Computed values

Within r²SCAN and r²SCAN+rVV10, rhombohedral TlBiTe2 (space group R-3m, no. 166) is found to have a highest polar longitudinal frequency of 130 cm-1.
Within r²SCAN+U and HSE06, 2H-AgFeO2 is found to have a highest polar longitudinal frequency of 651 cm-1.
monoclinic AgPdF6 (space group Cc, no. 9) was studied in r²SCAN and HSE06, where its highest polar longitudinal frequency equals 644 cm-1.
orthorhombic NaLiB4O7 (space group Fdd2, no. 43) was studied in r²SCAN, where its highest polar longitudinal frequency equals 1492 cm-1.
Within r²SCAN, tetragonal SrY2PdO5 (space group P4/mbm, no. 127) (remark: has imaginary modes) is found to have a highest polar longitudinal frequency of 747 cm-1.
monoclinic LiSr2Al(CN2)4 (space group C2/c, no. 15) was studied in r²SCAN, where its highest polar longitudinal frequency equals 2267 cm-1.
CdSbS2Cl (space group Pnma) was studied in r²SCAN, where its highest polar longitudinal frequency equals 340 cm-1.
Within r²SCAN and HSE06, monoclinic CuMgO2 (space group P2_1/m, no. 11) is found to have a highest polar longitudinal frequency of 717 cm-1.
Within r²SCAN, tetragonal Sr2Ag2TeSeF2 (space group P4mm, no. 99) is found to have a highest polar longitudinal frequency of 352 cm-1.
aurivilliusite (Hg2OI) was studied in r²SCAN and r²SCAN+rVV10, where its highest polar longitudinal frequency equals 531 cm-1.
Within r²SCAN and r²SCAN+rVV10, β-CsBiS2 (space group P21/c) is found to have a highest polar longitudinal frequency of 326 cm-1.
Sr2YBiO6 (space group P21/c) was studied in r²SCAN, where its highest polar longitudinal frequency equals 646 cm-1.
trigonal CaZn2P2 (space group P-3m1, no. 164) was studied in r²SCAN, where its highest polar longitudinal frequency equals 342 cm-1.
BaZnAsF (space group P4/nmm) was studied in r²SCAN, where its highest polar longitudinal frequency equals 353 cm-1.
monoclinic Na2MnSiO4 (space group Pc, no. 7) was studied in r²SCAN+U and HSE06, where its highest polar longitudinal frequency equals 983 cm-1.
Within r²SCAN, orthorhombic InTaO4 (space group Pnc2, no. 30) is found to have a highest polar longitudinal frequency of 786 cm-1.